Calculated properties

κ-BMo4Zr9 (10-10) (2 Zr termination above 2 Zr and B) was studied in DFT-r2SCAN, where its isotropic surface stress f (tensile positive) equals 0.8 N/m.

Within DFT-r2SCAN, AsCaNaO4 (110) (#62) (2 O termination above AsO, from the bulk band edges) is found to have a conduction band minimum below the vacuum level of 3.00 eV.

Within r²SCAN+rVV10, CrSe8V3 (#166) is found to have a M_tot (monolayer) of 0.49 μB per formula unit, a layer thickness between outermost atomic planes of 3.10 Å, a strain ε of the layer when freed from the bulk of 0.0 %, a center-to-center distance between adjacent layers in the bulk of 6.32 Å and a shortest interlayer contact distance d_min of 3.77 Å.

Lanthanum on the barium site (LaBa) in BaMgO2 (#63) was studied in r²SCAN with HSE06 band edges (remark: further charges may be stable), where its unpaired electron count at charge +1 equals 0.00 and its unpaired electron count at charge 0 equals 1.

Interstitial O in Li2W2O7 (P-1) was studied in r²SCAN with HSE06 band edges, where its (+2/+1) charge transition level above the VBM equals 1.20 eV, its (+2/+1) charge transition level below the CBM equals 3.91 eV, its (+1/0) charge transition level above the VBM equals 1.62 eV, its donor ionization energy (+1/0) equals 3.49 eV, its (0/−2) charge transition level above the VBM equals 3.00 eV and its (0/−2) charge transition level below the CBM equals 2.11 eV.

C14H28CoN2O12 (100) (#2) (H termination above C) was studied in r²SCAN+U+rVV10, where its sphere-integrated magnetisation of the outermost cobalt atoms equals 2.62 μ_B.

Within DFT-r2SCAN, Ti3P-type GeLa3 (100) (#86) (La termination above Ge) is found to have a workfunction of 2.78 eV.

The (010) surface of NH4Sn(SO4)F (P21/c) (ending in SnO over SO) was studied in r²SCAN+rVV10, where its surface energy γ equals 0.30 J m⁻².

The Ag–Rh antisite pair in AgF6Rh (#2) (charge: 0) was studied in DFT-r2SCAN, where its total energy change on exchanging the positions of two nearby atoms equals 1.65 eV.

Au2Y (001) (#139) (Au termination above Y) was studied in DFT-r2SCAN, where its isotropic surface stress f (tensile positive) equals 1.2 N/m.

A random alloy of In0.75Sc0.25N (P63mc) was studied in DFT-r2SCAN, where its atomic volume equals 15.3 Å^3/atom.

Within DFT-HSE06, the fluorine-vacancy pair (FO–VLa) in hexagonal lanthanum(III) oxide (remark: the host may rearrange around F_O–v_La(0); F_O–v_La can rearrange into a lower defect) is found to have a (0/−2) charge transition level above the VBM of 1.43 eV and a (0/−2) charge transition level below the CBM of 3.87 eV.

Within PBE0, the aluminum-germanium pair (AlZr–GeZr) in monoclinic zirconium oxide (remark: the host may rearrange around Al_Zr–Ge_Zr(+1)) is found to have a (+1/0) charge transition level above the VBM of 1.09 eV.

Within r²SCAN+rVV10, LiNO3·3H2O (112) (#63) (O (out of NO3H) termination above H, NO2H (out of NO3H) and H, from the bulk band edges) is found to have a conduction band minimum below the vacuum level of 3.17 eV.

N on S's site in Cu2GeS3 (Imm2) (site 2b at 0 0.5 0.26) was studied in DFT-HSE06, where its acceptor ionization energy (0/−1) equals 0.04 eV and its (0/−1) charge transition level below the CBM equals 0.61 eV.

F on O's site in AlTaO4 (C2/m) (site 4i at 0.14 0 0.03, in the growth that favours it most) was studied in r²SCAN with HSE06 band edges, where its defect formation energy at mid-gap equals -0.73 eV.

Oxygen on the nitrogen site (ON) in N12P6SZn4 (#217) was studied in DFT-HSE06, where its (+1/−1) charge transition level above the VBM equals 4.10 eV and its (+1/−1) charge transition level below the CBM equals 1.73 eV.

Interstitial N in 4H-AlN (P63mc) (in the growth that favours it most) was studied in r²SCAN with HSE06 band edges (remark: further charges may be stable), where its defect formation energy at mid-gap equals 5.84 eV.

Within DFT-r2SCAN, hP16-tungsten triboride (0001) (a half-occupied layer of W termination above 3 B) is found to have an outward relaxation of surface W atoms relative to the slab center of -0.25 Å.

Within r²SCAN+rVV10, a randomly substituted solid solution of As2S2.833O0.167 (#14) is found to have an atomic volume of 23.6 Å^3/atom.

Within DFT-r2SCAN, AlCuNi2 (001) (#123) (2 Ni termination above CuAl) is found to have a workfunction of 4.74 eV.

Within r²SCAN with HSE06 band edges, magnesium on the lanthanum site (MgLa) in Ba2LaO6Ta (#12) is found to have a ZPL energy for electron capture by the 0 charge state of 3.96 eV, a Franck–Condon shift for electron capture at charge 0 of 1.22 eV, an average phonon energy for electron capture in charge state 0 of 44 meV, a lower bound on the Huang–Rhys factor S for electron capture in charge state 0 of 27.6, a classical electron capture barrier for charge state 0 of 1.52 eV and a photoluminescence peak energy for radiative recombination of a conduction-band electron with the defect in charge state 0 of 2.73 eV.

Li on Ca's site in Ba2CaAl2P4 (C2/m) was studied in DFT-HSE06, where its (+1/−1) charge transition level above the VBM equals 0.26 eV and its (+1/−1) charge transition level below the CBM equals 0.76 eV.

The lithium-fluorine pair (Li_Ga–F_i) in gallium mononitride was studied in DFT-HSE06 (remark: Li_Ga–F_i(0) can rearrange into a lower defect; Li_Ga–F_i can rearrange into a lower defect; F_i can rearrange into a lower defect), where its pairing energy for (Li_Ga–F_i)⁰ from Li_Ga⁻¹ + F_i⁺¹ (positive means attraction) equals 2.38 eV.